DFT results

When Cd2Zn2S3Te (R3m, no. 160) is calculated with DFT (PBEsol) (remark: without LO-TO splitting), the highest zone-center phonon frequency is 325 cm-1. When YRhPdIn (F-43m, no. 216) is calculated with DFT (PBEsol) (remark: without LO-TO splitting), the highest zone-center phonon frequency is 182 cm-1. When Ca3Pd2Au (Cmmm, no. 65) is calculated with DFT (PBEsol) (remark: without LO-TO splitting), the highest zone-center phonon frequency is 205 cm-1. When Tl2ZrCl4Br2 (C2/m, no. 12) is calculated with WC (remark: without LO-TO splitting), the highest zone-center phonon frequency is 312 cm-1. We ran SevenNet-0+D3(BJ) (machine-learned potential) on Ca4O3F2 (C2/m, no. 12) (remark: without LO-TO splitting) and found that its highest zone-center phonon frequency is 460 cm-1. When Ta4WRu (P4/mmm, no. 123) is calculated with DFT (PBEsol) (remark: without LO-TO splitting), the highest zone-center phonon frequency is 206 cm-1. When BaSr2Pd2 (Cmc2_1, no. 36) is calculated with DFT (PBEsol) (remark: without LO-TO splitting), the highest zone-center phonon frequency is 128 cm-1. We ran MACE-MPA-0 (machine-learned potential) on LuBiO2 (R-3m, no. 166) (remark: without LO-TO splitting) and found that its highest zone-center phonon frequency is 547 cm-1. We ran r2SCAN meta-GGA on IrNi5 (Cm, no. 8) (remark: without LO-TO splitting) and found that its highest zone-center phonon frequency is 281 cm-1. When Zr4N5 (C2/m, no. 12) is calculated with DFT (PBEsol) (remark: without LO-TO splitting), the highest zone-center phonon frequency is 711 cm-1. When In4GaP4As (Imm2, no. 44) is calculated with MACE-MPA-0 (machine-learned potential) (remark: without LO-TO splitting), the highest zone-center phonon frequency is 328 cm-1. When Co2NiGa3 (P-3m1, no. 164) is calculated with DFT (PBEsol) (remark: without LO-TO splitting), the highest zone-center phonon frequency is 246 cm-1.